{"formula": "[Mn(C2H6O7P2)(H2O)4]+ (solvent: water)", "case": "octahedral, quintet, ligand bound by 2 phosphoryl O, protonated at alcohol O and phosphoryl O ×2; ligand, in any protonation state: 1-hydroxyethane-1,1-diphosphonate", "xc": "ωB97M-V/SMD//B3LYP-D4 with no outer waters", "minimum Mn–O(phosphoryl) Wiberg bond order": 0.51, "WBI_max(Mn–O_P), ligand phosphoryl O": 0.52, "lowest Wiberg index between manganese and an aqua ligand": 0.16, "largest Mn–O(water) Wiberg bond index": 0.30}